{"compound": "Ag on Hf's site in amorphous Hf41Si11N48", "system": "mean over sites", "method": "r2SCAN meta-GGA", "remark": "not checked against measurements; a learned potential made the glass; some hops differ from the host atom's; sites were chosen for an easy hop of the host's atom", "defect-pair binding energy with a neighbouring V_Hf (positive: attractive, negative: repulsive) [eV]": -0.44}